1. trigonal AlNi₄ZnZr₂ (112̄0) surface in P3̄m1, 10.1 Å film: r2SCAN-L average DOS within approximately ±0.2 eV of the Fermi level 0.715 states/eV per atom
2. tetragonal B₂CCo₂Tm (100) surface in I4/mmm, 6.9 Å film: GGA-PBEsol average DOS within approximately ±0.2 eV of the Fermi level 1.810 states/eV per atom, degree of spin polarisation around EF -77.87 %, largest on-site spin moment 1.512 μB
3. tetragonal ordered W₀.₈Mo₀.₂ (100) surface in I4/m, 10.6 Å film: HSE average DOS within approximately ±0.2 eV of the Fermi level 0.473 states/eV per atom
4. Heusler ScPd2In in Fm-3m: WC average DOS within approximately ±0.2 eV of the Fermi level 0.501 states/eV per atom, mean Fermi speed 6.368 10⁵ m/s